* (100) tetragonal tin monosulfide surface (#87), 11.1 Å thick: hybrid DFT (HSE06) calculated band gap 1.9 eV [expt.: bulk SnS (orthorhombic, Pnma): band gap = 1.1 eV (approximate)]
* Hf1 In1 Ni1 Pt1, (110) slab, approximately 9 Å thick, with Sn on the outermost In sites: hybrid DFT (HSE06) calculated band gap 0.0 eV